Simulation summary

crystal, symmetry, case, method, remark, substitution energy [eV]
Al2GaInO6, R3, "Zn_Al defect (site 2 of 2), substituted fraction x = 1/8", PBE+D3(BJ), doubtful: it includes the strain energy of another functional's geometry, 5.9
GeS3SeSn, P1, "Br_S defect (site 1 of 3), substituted fraction x = 1/18", GGA-PBEsol, -, 0.4
CN5Ti6, P-1, "B_N defect (site 1 of 3), substituted fraction x = 1/10", r²SCAN, -, 2.7
ordered Ge0.5Si2.5N4, Pm, "C_N defect (site 7 of 8), substituted fraction x = 1/16", vdW-DF, doubtful: it includes the strain energy of another functional's geometry, 3.2
B2 HgLi, -, "Pb_Hg defect, substituted fraction x = 1/16", GGA-PBEsol, -, 0.3
AlAsGaSb, R3m, "Se_Sb defect, substituted fraction x = 1/7", PBEsol+D3(BJ), doubtful: it includes the strain energy of another functional's geometry, -0.2
post-perovskite CaIrO3, -, "F_O defect (5-fold site), substituted fraction x = 1/18", GGA-PBEsol, doubtful, -0.4
AuGe2PtZn2, R3m, "Al_Ge defect (next to 1 Au, 3 Pt and 6 Zn), substituted fraction x = 1/8", GGA-PBEsol, -, -0.6
ordered GeS0.5Se1.5, P3m1, "Sb_Se defect (site 1 of 3), substituted fraction x = 1/12", PBE+D3, -, 0.1
CuCrBr4, P2/m, "Se substituting for Br (next to 1 Cr and 2 Cu), 1 in 16", rVV10, -, 1.0
TaNbO5, P2/m, "Hf substituting for Ta, 1 in 4", r²SCAN, -, 0.7
Al4Li9, P-1, "Ga_Al defect (site 1 of 2), substituted fraction x = 1/8", SevenNet-0 (machine-learned potential), -, -0.4
ordered Hf0.5Zr0.5S2, P-3m1, "Al_Zr defect, substituted fraction x = 1/4", SevenNet-0+D3(BJ) (machine-learned potential), -, 2.2
MoS2Se2W, P3m1, "N_Se defect (next to 3 Mo), substituted fraction x = 1/8", PBE+D3(BJ), -, 1.3
BaGeHSc, P-6m2, "La_Ba defect, substituted fraction x = 1/8", r²SCAN, -, 0.0
AlN4ScY2, R-3m, "O_N defect (next to 3 Al and 3 Y), substituted fraction x = 1/16", r²SCAN, doubtful: it includes the strain energy of another functional's geometry, -3.0
rutile-type O2Ru, -, "Cl_O defect, substituted fraction x = 1/16", r²SCAN, -, 2.5
Mg2HgS2Se, P3m1, "Bi substituting for Se, 1 in 4", TPSS, doubtful: it includes the strain energy of another functional's geometry, 1.9
HfSi2, C2/c, "Ge_Si defect (next to 4 Hf and 4 Si), substituted fraction x = 1/20", PET-OMat-S (machine-learned potential), -, 0.1
ordered Sc0.8In0.2N, C2/m, "O_N defect (next to 2 In and 4 Sc), substituted fraction x = 1/15", GGA-PBEsol, doubtful: it includes the strain energy of another functional's geometry, -2.8
ClNSr2, R-3m, "C_N defect, (0001)-oriented, in-plane biaxial strain of +1%, 1 of 7 sites doped", GGA-PBE, doubtful: it includes the strain energy of another functional's geometry, 3.7
PdPtSi2, P4mm, "As_Si defect (next to 4 Pd and 2 Pt), substituted fraction x = 1/16", r²SCAN, doubtful: it includes the strain energy of another functional's geometry, 1.2
HfN2Ta, P-6m2, "P_N defect, substituted fraction x = 1/18", GGA-PBEsol, -, 3.9
ThOs2B2, Fddd, "Zr substituting for Th, 1 in 6", GGA-PBEsol, -, 1.2
H2NaO2Rb, Pm, "N_O defect (5-fold site), at a (001) biaxial strain of +1% (ordered structure's axes), site fraction 1/12", r²SCAN, doubtful: it includes the strain energy of another functional's geometry, 4.7
AgMg2Pd, Cmmm, "Hg_Ag defect, (110)-oriented, in-plane biaxial strain of +1.2%, 1 of 8 sites doped", GGA-PBE, -, 0.0
CN3Zr6, R3, "F_N defect (site 3 of 3), substituted fraction x = 1/9", SevenNet-0 (machine-learned potential), -, -0.6
HfN3TiZr, P3m1, "Bi_Zr defect, substituted fraction x = 1/4", GGA-PBE, -, 7.4
ZrP2, Pnma, "Hf substituting for Zr, 1 in 8", PET-OMat-S (machine-learned potential), -, 0.2
2H-MoS2, P6_3/mmc, "P_S defect, (0001)-oriented, in-plane biaxial strain of +1.5%, 1 of 16 sites doped", PBE+D3(BJ), -, 1.7
CsCd4As3, P4/mmm, "Ba substituting for Cs, 1 in 4", PET-MAD-S 1.6+D3(BJ) (machine-learned potential), -, -1.1
InScN2, Cm, "Ge substituting for N (site 2 of 6), 1 in 18", r²SCAN+D3(BJ)-ATM, doubtful: it includes the strain energy of another functional's geometry, 4.1